Computed values

r2SCAN+D4 run on HfTeSe4 in P2/m finished: magnetic moment per atom = 0.0 μB per atom